Computed values

Formula; Space group; Case; Method; Remark; Result
Cl₄Cs₂I₂Pd; I4/mmm, tetragonal; (100)-oriented surface, film 8.0 angstroms in thickness; HSE06; -; theoretical minimum vertical band gap 2.760 eV
Ti3Al; P63/mmc; Ag substituting for Al, 1 in 6; PET-OMAD-S+D3(BJ) (machine-learned potential); -; substitution energy 1.44 eV
face-centered cubic Ag; -; W_Ag defect, substituted fraction x = 1/27; r2SCAN+SOC; doubtful; density of states within about 0.4 eV of the Fermi energy 0.417 states/eV per atom
Mo₂SSeTe₄W; Cm, monoclinic; -; r2SCAN+rVV10; -; "average distance from Se to its 3 nearest neighbors 2.542 Å; average distance from Te to its 3 nearest neighbors 2.720 Å"
MnFeAl2; Fm-3m; (110) surface, 8.2 Å film; PBEsol; -; magnetization M 0.94 μB per atom
K₂O₄Zn₃; C2/c, monoclinic; neutral Hᵢ defect, 36 atoms/cell; LDA; -; "theoretical widest gap in the density of states around EF 1.328 eV; theoretical highest occupied to lowest unoccupied eigenvalue gap 0.000 eV"
Cd₂MgSe₂Te; P3m1, trigonal; -; r²SCAN; -; volume 30.0 Å³ per atom
CaPd6In6; C2/m; neutral Pd vacancy (site 1 of 2), 26-atom cell, from the pure elements; HSE06; doubtful: it includes the strain energy of another functional's geometry; energy of formation 1.76 eV
Sc₂Se₃; R3̄, rhombohedral; Sn_Sc defect (site 3 of 3), substituted fraction x = 1/16; PBEsol; doubtful; "total spin magnetic moment of the cell 0.483 μ_B; highest spin moment of any atom 0.078 μ_B"
AlIn₄P₂Sb₃; Cm, monoclinic; -; SevenNet-l3i5 (machine-learned potential); -; compression modulus 47 GPa
GaIrZr₄; I422, tetragonal; -; PBEsol; -; ΔEf -0.56 eV atom⁻¹
CsRb3Au4O4; Imm2; -; MACE-MPA-0 (machine-learned potential); -; compression modulus 25 GPa